ordered Mg0.75Hg0.25O in Pmn2_1 by r2SCAN meta-GGA => net magnetic moment μ 0.00 μ_B/atom
PtSi2As4 in P2_1/c by r2SCAN+rVV10 => cell volume per atom 19.8 Å³/atom
RuHfNa3O6 in R-3c by r2SCAN meta-GGA => cell volume per atom 12.7 Å³/atom
Ni8Ti5Sc3 in Pm-3m by r2SCAN meta-GGA => net magnetic moment μ 0.00 μ_B/atom
TiLaSbS6 in P2_1/c by r2SCAN+rVV10 => cell volume per atom 23.6 Å³/atom
rutile MoO2 in P4_2/mnm by r2SCAN+U => density ρ 6.13 g/cm^3, E_hull (compound itself excluded from the hull) -93 meV atom⁻¹, Fermi-level density of states 0.10 per eV per atom [observed: MoO2 (tugarinovite, P21/c): density = 6.46 g/cm³]
Pd3Co2 in I4/mmm by r2SCAN meta-GGA => bulk modulus B0 183 GPa
VO2(B) in C2/m, (60-1) surface by r2SCAN meta-GGA => E_surf 0.89 J/m²
ZnCo2Fe in Fm-3m, (210)-oriented surface by r2SCAN meta-GGA => E_surf 2.23 J/m²
RuFeCo2S5 in I-4 by r2SCAN+rVV10 => density ρ 5.12 g/cm^3, E_hull (compound itself excluded from the hull) 97 meV atom⁻¹, cohesion energy 4.61 eV atom⁻¹
SnIn2Te in Pmma, (110)-oriented surface by r2SCAN meta-GGA => E_surf 0.34 J/m²
Ga2WN4 in Cc by r2SCAN meta-GGA => density ρ 6.48 g/cm^3, E_hull (compound itself excluded from the hull) 183 meV atom⁻¹, cohesion energy 5.08 eV atom⁻¹
La2Ni17 in R-3m, (0001) surface by r2SCAN meta-GGA => E_surf 1.96 J/m²
AuNi2Fe in P4/mmm by r2SCAN meta-GGA => net magnetic moment μ 1.19 μ_B/atom
Pt2O2(SeO3) in Cmcm by r2SCAN+rVV10 => calculated minimum vertical gap between the valence and conduction bands 0.22 eV
Sn4Ga2Ag3Li7 in P-43m by r2SCAN+rVV10 => enthalpy of formation -0.30 eV atom⁻¹